fluorite-type SiO2 by PET-MAD-S 1.6+D3(BJ) (machine-learned potential) => structural energy difference relative to the P1 form 1236 meV atom⁻¹
GeSi7 [No. 215] by GFN1-xTB (tight binding) => structural energy difference relative to the P1 form -3.23 meV atom⁻¹
cubic WO3 by PET-OMat-S (machine-learned potential) (remark: doubtful) => structural energy difference relative to the P1 form -49.98 meV atom⁻¹